DFT results

Q: What does Stillinger-Weber (force field) give for Zn2Hg4Se5Te (P3m1) (+2% biaxial strain in the (10-10) plane)?
A: The volume is 28 Å3/atom.

Q: What does SCAN0 give for KLiZnTe2 (P3m1)?
A: The calculated electronic band gap is 2.5 eV.

Q: What does LDA give for Cu₂CdSnSeTe₃ (Cm, monoclinic) (+3% strain applied along the [010] axis)?
A: The calculated electronic band gap is 0.0 eV.

Q: What does HSE give for Ba₃La₄O₉ (R3, rhombohedral)?
A: The calculated minimum direct band gap is 4.376 eV.

Q: What does GGA-PBEsol give for Sb₄O₇ (P1̄, triclinic)?
A: The electron effective mass is 0.88 m_e.

Task: estimate the HSE result for Ga4Al3N7 (R3m).
Answer: electron effective mass 0.35 m_e

Q: What does HSE give for Ba₂YAg₅S₆ (C2/m, monoclinic) ((010) in-plane biaxial strain of +0.5%)?
A: The calculated electronic band gap is 2.1 eV.

Task: estimate the HISS+SOC result for NaCdIrH₆ (F4̄3m, cubic) (under 7.5 GPa pressure).
Answer: calculated minimum direct band gap 5.606 eV

Task: estimate the GGA-PBEsol result for Sm₂ZnIn (P4/mmm, tetragonal).
Answer: calculated electronic band gap 0.0 eV

Task: estimate the r2SCANh result for 2H-SnS₂ ((101̄0) in-plane biaxial strain of -0.8%).
Answer: calculated minimum direct band gap 2.848 eV
Experiment gives unstrained SnS2 (CdI2 type, P-3m1) a smallest direct gap of 2.88 eV (single crystal, forbidden direct transitions, optical absorption).

Q: What does PBEsol+D3(BJ) give for CsLiZnS₂ (I4̄m2, tetragonal)?
A: The volume is 21 Å3/atom.

Q: What does r2SCAN+rVV10 give for ZnPb₃O₄ (Pmm2, orthorhombic)?
A: The volume is 19 Å3/atom.